Calculated properties

When C32H40N2S2 (No. 2) is calculated with r2SCAN+rVV10, the electron density of states mass is 3.0 m_e, the effective density of conduction states at 300 K is 1.3e+20 per cm³, the distance to the next conduction band is 0.79 eV, the hole mass is 1.8 m_e, the hole density of states mass is 5.2 m_e and the effective density of valence states at 300 K is 3e+20 per cm³.

We ran r2SCAN+rVV10 on Sn4Sb2P (No. 166) and found that its unscreened plasma energy of free electrons is 4.95 eV, its least unscreened plasma energy over polarisations is 3.66 eV, its lowest plasmon is 14.92 eV, its plasmonic quality −ε1/ε2 at 633 nm is 0.73, its sunlight absorbed by an opaque piece is 23 % and its daylight through a 10 nm film is 10 %.

We ran r2SCAN on MnNi3Zn2 (P4/mmm) and found that its states at the Fermi level per eV per atom of its element (Mn 3d) is 0.25, its states at the Fermi level per eV per atom of its element (Ni 3d) is 0.37 and its states at the Fermi level per eV per atom of its element (Zn 3d) is 0.009.

When Y2Ag2Au intermetallic (No. 139) is calculated with r2SCAN, the volume is 22 Å³/atom.

We ran r2SCAN on YHfZn17 intermetallic (No. 160) and found that its absorption of a small sphere in water (400 to 700 nm) is 8.7 μm²/μm³ and its absorption of a small sphere in water (700 to 1350 nm) is 4.2 μm²/μm³.

We ran r2SCAN+rVV10 on sodium indium tin chloride (Na2InSnCl5) (No. 36) and found that its energy above hull is 104 meV/atom, its cohesive energy is 3.16 eV/atom, its density is 3.05 g/cm³ and its formation energy with spin-orbit coupling is -1.498 eV/atom.

We ran r2SCAN+rVV10 on rubidium mercury cadmium bromide (RbHgCdBr5) (No. 15) and found that its formation energy is -1.1 eV/atom.

We ran r2SCAN+U on barium platinum plutonium oxide (Ba2PtPuO6) (No. 12) and found that its sizes of spin moments (with spin-orbit coupling, Pt) is 0.30 μB, its sizes of spin moments (with spin-orbit coupling, Pu) is 2.44 μB, its sizes of spin moments (with spin-orbit coupling, O) is 0.11 μB and its net spin moment (with spin-orbit coupling) is 1.98 μB per formula unit.

When cesium silver molybdenum chloride (CsAgMoCl6) (No. 149) is calculated with r2SCAN+U+rVV10, the field gradient Vzz (Cs) is -7.20 ×10²¹ V/m², the field gradient's asymmetry (Cs) is 0.00, the quadrupole coupling size (Cs) is 0.597 MHz, the highest NQR line (Cs) is 0.128 MHz, the field gradient Vzz (Ag) is 2.65 ×10²¹ V/m² and the field gradient's asymmetry (Ag) is 0.00.

When C6H14N8O2 (C2/c) is calculated with r2SCAN+rVV10, the density is 1.48 g/cm³.

We ran r2SCAN on Cr2SbS2 (No. 11) and found that its formation energy is -0.6 eV/atom.

When potassium hafnium sulfide (K2HfS3) (No. 63) is calculated with r2SCAN + SOC, the r2SCAN gap with the coupling is 2.13 eV.

When magnesium scandium molybdenum oxide (MgScMoO4) (No. 74) is calculated with r2SCAN+U shifted to the HSE06 gap, the refractive index at 589 nm (along a) is 2.12, the refractive index at 589 nm (along b) is 2.21 and the refractive index at 589 nm (along c) is 2.15.

When radium scandium niobium oxide (Ra2ScNbO6) (No. 225) is calculated with r2SCAN, the electron density of states mass is 5.6 m_e, the effective density of conduction states at 300 K is 3.4e+20 per cm³, the distance to the next conduction band is 0.00 eV, the hole mass is 2.4 m_e, the hole density of states mass is 11 m_e and the effective density of valence states at 300 K is 8.7e+20 per cm³.

We ran r2SCAN on Mg3Ni8Sn intermetallic (No. 160) and found that its states at the Fermi level per eV per atom of its element (Ni 3d) is 1.08, its states at the Fermi level per eV per atom of its element (Sn 5s) is 0.090 and its states at the Fermi level per eV per atom of its element (Sn 5p) is 0.35.

In the lab, CrO3 (Ama2) shows an optical gap of 2.0 eV (crystalline). When chromium oxide (CrO3) (No. 26) is calculated with HSE06, the calculated band gap is 3.0 eV.

When K2TeI6 (P21/c) is calculated with r2SCAN+rVV10, the electron density of states mass is 0.97 m_e, the effective density of conduction states at 300 K is 2.4e+19 per cm³, the distance to the next conduction band is 0.00 eV, the hole mass is 1.6 m_e, the hole density of states mass is 2.4 m_e and the effective density of valence states at 300 K is 9.1e+19 per cm³.

We ran HSE06 on cesium sodium antimonide (CsNa2Sb) (No. 59) and found that its calculated least direct gap is 1.02 eV, its calculated band gap with spin-orbit coupling is 0.92 eV and its calculated least direct gap with spin-orbit coupling is 0.92 eV.

When LaZrSn intermetallic (No. 129) is calculated with r2SCAN, the reflectance (450 nm) is 45 %, the reflectance (550 nm) is 50 %, the reflectance (633 nm) is 47 % and the reflectance (650 nm) is 47 %.

We ran r2SCAN on zirconium selenide (Zr3Se) (No. 82) and found that its resistivity times mean free path along worst axis is 44.5 ×10⁻¹⁶ Ω m².

When La4Sn2Bi intermetallic (No. 122) is calculated with r2SCAN, the elastic constant (C11) is 93.7 GPa, the elastic constant (C12) is 28.5 GPa, the elastic constant (C13) is 27.8 GPa, the elastic constant (C33) is 94.1 GPa, the elastic constant (C44) is 22.1 GPa and the elastic constant (C66) is 22.6 GPa.

We ran r2SCAN on SrRh3BAs (No. 63) and found that its quadrupole coupling size (B) is 0.328 MHz, its highest NQR line (B) is 0.168 MHz, its field gradient Vzz (As) is -15.7 ×10²¹ V/m², its field gradient's asymmetry (As) is 0.05, its quadrupole coupling size (As) is 118 MHz and its highest NQR line (As) is 58.9 MHz.

We ran r2SCAN on ZrCuGa intermetallic (No. 44) and found that its interband ε2 (0.5 eV) is 41, its interband ε2 (0.75 eV) is 36, its interband ε2 (1 eV) is 27, its interband ε2 (1.25 eV) is 20, its interband ε2 (1.5 eV) is 18 and its interband ε2 (2 eV) is 15.

We ran r2SCAN on Ti4MoTe4 (I4/m) and found that its sizes of spin moments (with spin-orbit coupling, Ti) is 0.83 μB.

When potassium thallium scandium oxide (K3TlSc2O6) (No. 12) is calculated with r2SCAN, the volume is 14 Å³/atom.

We ran r2SCAN on magnesium rhodium silicide (Mg2RhSi) (No. 194) and found that its nearest neighbours (Rh–Si) is 2.41 Å and its nearest neighbours (Mg–Si) is 2.81 Å.

We ran r2SCAN+rVV10 on C17H11N3O3 (No. 4) and found that its electron mass (normal to the ab plane) is 5.7 m_e and its electron mass (along a) is 10 m_e.

When BiAuOTe (No. 129) is calculated with r2SCAN, the bulk over shear modulus is 2.36, the longitudinal sound speed is 3.37 km/s, the transverse sound speed is 1.75 km/s, the mean sound speed is 1.96 km/s, the Debye temperature is 211 K and the minimum lattice thermal conductivity is 0.50 W/(m K).

We ran r2SCAN on Ti4Mn3Co (Pmmm) and found that its formation energy is -0.2 eV/atom.

We ran r2SCAN on scandium gallium antimonide (Sc6Ga5Sb) (No. 65) and found that its electrons per atom (filled shells, Sb 5s) is 1.5, its band centre from the Fermi level (filled shells, Sb 5s) is -10.30 eV, its electrons per atom (filled shells, Sb 5p) is 3.6 and its band centre from the Fermi level (filled shells, Sb 5p) is -3.72 eV.

We ran r2SCAN+rVV10 on yttrium tin telluride (YSn2Te4) (No. 63) and found that its plasma frequency is 2.64 eV, its rms Fermi velocity is 4.45 ×10⁵ m/s, its resistivity times mean free path is 33.3 ×10⁻¹⁶ Ω m², its lowest plasma frequency is 2.17 eV, its highest plasma frequency is 3.36 eV and its resistivity times mean free path along best axis is 21.9 ×10⁻¹⁶ Ω m².

We ran r2SCAN+rVV10 on EuPSe3 (No. 14) and found that its distance to the next valence band of its spin is 0.00 eV and its distance to the valence top of the other spin is 1.96 eV.